Simulation summary

bare TiN(100), reaction Ru(acac)2(CO)2 → C12H13O6Ru* + H* (by C-H scission, with the H going to the surface's N; Ru(acac)2(CO)2 = bis(acetylacetonato)dicarbonylruthenium) at a full inhibitor layer of butanethiol (bound by BuSH → C4H9S* + ½ H2; 5.6 per nm²), less one molecule per cell,, 1.78 nm² cell by rev-vdW-DF2//r2SCAN+rVV10 (remark: not checked against measurements; from a constrained structure, not a true saddle; its electronic state is in doubt; the reference layer relaxed to a lower form) → activation energy from the adsorbed state 5.01 eV
monoclinic HfO<sub>2</sub>(-111) hydroxylated to 2.3 OH/nm² at terminal sites and 2.3 OH/nm² at bridging sites, reaction C4H9S* → C4H8 + S* + H* at a full inhibitor layer of butanethiol (bound by BuSH + OH* → C4H9S* + H2O; 3.8 per nm²), 1.31 nm² of surface per supercell by rev-vdW-DF2//r2SCAN+rVV10 (remark: r2SCAN+rVV10 missed its lab check on layers' densities and losses) → activation energy 2.59 eV, energy change of reaction, with the products still adsorbed 1.83 eV, E<sub>rxn</sub>, separated final state 2.38 eV, desorption energy E<sub>des</sub> of the gas-phase product 0.56 eV
amorphous SiO2 with 4.1 F per nm², reaction Ru(PhEt)(Et-chd) → Ru(PhEt)* + Et-chd (Ru(PhEt)(Et-chd) = (1-ethyl-1,4-cyclohexadiene)(ethylbenzene)ruthenium), 1.45 nm² cell, gas at 10 Pa by transition-state theory on rev-vdW-DF2//r2SCAN+rVV10 (remark: this method missed its lab check on sticking probabilities; a higher saddle may lie on the way; a lower path may exist; a structure isn't fully relaxed; an unconfirmed saddle; an upper limit; one patch of a glass that a learned potential made; the slab has a lower form) → log10 γ (γ = reaction probability per collision) at 250 °C -27.2
2×1-reconstructed Si(100) with both atoms of each dimer terminated by one Cl apiece, bis(ethylbenzene)molybdenum adsorbed, 1.18 nm² of surface per supercell by optB88-vdW//r2SCAN+rVV10 (remark: not checked against measurements; a structure isn't fully relaxed; an electron probably moves on adsorption) → adsorption energy of the intact molecule, negative when bound -1.35 eV
(0001) surface of β-Si<sub>3</sub>N<sub>4</sub> with 6.0 OH and 6.0 NH groups per square nanometre, reaction O-H* + Mo(PhEt)2 → O-Mo(PhEt)(PhEt·H)* (Mo(PhEt)2 = bis(ethylbenzene)molybdenum), 1.50 nm² surface unit cell, gas-phase pressure of 10 Pa by transition-state theory on r2SCAN+rVV10 (remark: this method missed its lab check on sticking probabilities; a lower path may exist; the slab has a lower form) → Arrhenius activation energy at 250 °C, relative to the adsorbed state 1.53 eV, log10 of the attempt frequency for reaction from the adsorbed state in s⁻¹ at 250 °C 12.8, base-10 logarithm of the unimolecular rate constant from the adsorbed state in s⁻¹ at 250 °C -1.9, log10 of the rate constant of the reverse reaction in s⁻¹ at 250 °C 4.6, log₁₀ of the forward reaction rate per surface site (s⁻¹) at 250 °C, back reaction ignored -8.2
pristine Cu(111), reaction HfCp(NMe2)3 → C11H22HfN3* + H* (by C-H scission; HfCp(NMe2)3 = (cyclopentadienyl)tris(dimethylamido)hafnium) at a full inhibitor layer of octylphosphonic acid (bound by OctPO3H2 → PC8H18O3* + ½ H2; 5.4 per nm²), less one molecule per cell,, 1.48 nm² surface unit cell, gas-phase pressure of 10 Pa by transition-state theory on optB88-vdW//r2SCAN+rVV10 (remark: not checked against measurements; a surface atom is drawn up, over an unknown barrier; from a constrained structure, not a true saddle; its electronic state is in doubt; the reference layer relaxed to a lower form; with estimated vibrations) → base-10 logarithm of the unimolecular rate constant from the adsorbed state in s⁻¹ at 250 °C -30.3
Cu<sub>2</sub>O(100) bearing 5.6 bridging OH per nm², as a model of copper's native oxide, with the product of MoOF<sub>4</sub> reacting at O-H* to give O-MoOF<sub>3</sub>* and HF, reaction MoOF3* + H2 → MoHF3(OH)*, 1.43 nm² of surface per supercell by r2SCAN+rVV10 (remark: the precursor's own reaction is doubtful) → H–O separation at the saddle point for the bond that forms 1.15 angstrom, Mo–H separation at the saddle point for the bond that forms 1.86 angstrom, transition-state distance of the cleaved H-H bond 1.20 angstrom, lower bound on ν<sub>imag</sub> of the transition state 1246 cm-1
pristine W(110), tetrakis(dimethylamido)molybdenum adsorbed on a full inhibitor layer of butanethiol (bound by BuSH → C4H9S* + ½ H2; 6.1 per nm²), 1.48 nm² of surface per supercell by transition-state theory on optB88-vdW//r2SCAN+rVV10 (remark: not checked against measurements; with estimated vibrations) → 150 °C rate constant for desorption as the intact molecule, as log10(k/s⁻¹) 12.6